Simulation summary

According to a mean-field microkinetic model on optB88-vdW//rev-vdW-DF2 (worse than guessing on published processes), thermal-mode ALD of NbSi2, step 1 NbF5, step 2 SiH3N(CH3)2, on the Si-terminated NbSi2(10-12) growth surface (doses: 10 Pa for 2 s then 100 Pa for 10 s, with 5 s purges) (remark: this model missed its lab check; some by-products' volatility is assumed; saturation is unsure, as dense layers rebuild the surface; no growth of NbSi2, with solid C favoured; that may be false, as this functional puts deposition too far uphill) has a net Si growth per cycle at 100 °C of 0.0081 atoms/nm².

According to a mean-field microkinetic model on rev-vdW-DF2 (worse than guessing on published processes), thermal ALD of TiSi2 on Si-terminated C49-TiSi2(021) (axes a < c < b) from Ti(CH3)2Cp2, then SiH3Cl (doses: 10 Pa for 2 s then 100 Pa for 10 s, with 5 s purges) (remark: this model missed its lab check; the model has no sink for the precursor's carbon, so any that stays limits growth; saturation is unsure, as dense layers rebuild the surface; no growth of TiSi2, with solid SiC favoured; that may be false, as this functional puts deposition too far uphill) has a net Si growth per cycle at 400 °C of 0.00 atoms/nm² and a net Ti growth per cycle at 400 °C of 0.00 atoms/nm².

According to a mean-field microkinetic model on r2SCAN+rVV10//rev-vdW-DF2 (worse than guessing on published processes), thermal ALD of Ti5Si3 from sequential [Ti(N(CH3)2)4] and then SiH3CH3 pulses on mixed Si/Ti-terminated Ti5Si3(0001) (doses: 10 Pa for 2 s then 100 Pa for 10 s, with 5 s purges) (remark: this model missed its lab check; the model has no sink for the precursor's carbon, so any that stays limits growth; saturation is unsure, as dense layers rebuild the surface; no growth of Ti5Si3, with solid TiN favoured; that may be false, as this functional puts deposition too far uphill) has a net Si growth per cycle at 200 °C of 0.00 atoms/nm² and a net Ti growth per cycle at 200 °C of 0.00 atoms/nm².